First-principles data

compound & space group & system & method & remark & result & expt. \\
\hline
Mg$_{3}$TiZn$_{8}$ & No. 156 & In at the Mg position (InMg) (next to 4 Mg and 12 Zn), 1 in every 9 substituted & rev-vdW-DF2 & - & density of states N(E) averaged over approximately E$_{F}$ ± 0.4 eV 0.518 states/eV per atom & - \\
OII-hafnia & - & Si at the Hf position (SiHf), 1 in every 16 substituted & r2SCAN+D3(BJ)-ATM & - & computed widest band gap in the vicinity of the Fermi level 3.935 eV; computed energy of the lowest unoccupied state relative to the highest occupied state 3.935 eV & undoped HfO2 (phase not stated): band gap 5.5 eV (bulk) \\
Pt$_{5}$Pd$_{4}$ & No. 71 & (010)-oriented surface, 12.4 Å thick & r2SCAN & - & work function φ 5.18 eV & - \\
InAl$_{4}$P$_{2}$As$_{3}$ & No. 8 & neutral As-site vacancy (VAs) (site 3 of 3), 30 atoms/cell & TASK & - & maximum site-projected spin moment 0.104 μB & - \\
VFeSb & No. 194 & (11$\bar{2}$0)-oriented surface, 4.3 Å thick & r2SCAN & doubtful & density of states N(E) averaged over approximately E$_{F}$ ± 0.2 eV 0.514 states/eV per atom; near-E$_{F}$ spin polarization -20.84 %; maximum site-projected spin moment 2.864 μB & - \\
ZrSHCl & No. 160 & neutral Cl self-interstitial ($\mathrm{Cl_{i}}$), 28-atom supercell, referenced to the pure elements & r2SCAN+D3(BJ) & - & ΔE$_{f}$ 2.88 eV & - \\
FeIr$_{3}$ & No. 221 & Mn at the Fe position (MnFe), 1 in every 8 substituted & r2SCAN & - & density of states N(E) averaged over approximately E$_{F}$ ± 0.4 eV 0.891 states/eV per atom; near-E$_{F}$ spin polarization 29.35 %; net magnetic moment of the simulation cell (spin only) 28 μB; maximum site-projected spin moment 3.428 μB & - \\
Zr$_{2}$NiSi$_{3}$ & No. 69 & neutral Zr-site vacancy (VZr) (next to 2 Ni and 10 Si), 24-atom supercell, referenced to the pure elements & MS-PBEl & doubtful: it includes the strain energy of another functional's geometry & ΔE$_{f}$ 3.87 eV & - \\